First-principles data

At the HSE06@PBE level, an atomically thin sheet of BiSbSe3 shows an ionization potential of 5.93 eV.